formula; space group; system; theory; remark; result
cubic Al3Sc; Pm-3m; L1_2 structure, uniaxial compression along [110], all other stress components relaxed; r2SCAN; past the first instability in r2SCAN; "stiffness of the softest long-wavelength acoustic mode at 18% compressive strain -6.1 GPa; stiffness of the softest long-wavelength acoustic mode at 20% compressive strain -29.7 GPa; stiffness of the softest long-wavelength acoustic mode at 30% compressive strain -201.0 GPa"
trigonal Pd2Al3; P-3m1; Ni2Al3-type (D5₁₃), relaxed shear on (10-11) along [-12-10]; r2SCAN; the indices depend on the axes' setting, which may be turned 180° about c from the usual one; "stiffness of the softest long-wavelength acoustic mode at a shear strain of 14% 24.4 GPa; stiffness of the softest long-wavelength acoustic mode at a shear strain of 21% 9.6 GPa"
cubic Ta; Im-3m; shear plane (123), shear direction [-1-11], remaining stresses zero; r2SCAN; past the first instability in r2SCAN; stiffness of the softest long-wavelength acoustic mode at a shear strain of 17.5% 10.4 GPa
hexagonal AuSn; P63/mmc; NiAs-type, (10-10)[-12-10] shear, other stress components relaxed; r2SCAN; past the first instability in r2SCAN; stiffness of the softest long-wavelength acoustic mode at a shear strain of 31.5% 1.1 GPa
cubic BeTe; F-43m; shear plane (111), shear direction [1-10], remaining stresses zero; r2SCAN; -; stiffness of the softest long-wavelength acoustic mode at a shear strain of 35% 4.0 GPa